Calculated properties

Y5BiTe4 (space group I4/mmm)
functional: r²SCAN+rVV10
states at Fermi level with spin-orbit coupling: 0.54 per eV per atom

Mg₂CdOsO₆ (space group R3, rhombohedral)
functional: DFT (r2SCAN)
states at Fermi level with spin-orbit coupling: 0.32 per eV per atom

NbRhTe₅ (space group Cmcm, orthorhombic)
functional: r²SCAN+rVV10
states at Fermi level with spin-orbit coupling: 0.39 per eV per atom

V₁₄MoAu (space group P4/mmm, tetragonal)
functional: DFT (r2SCAN)
states at Fermi level with spin-orbit coupling: 0.96 per eV per atom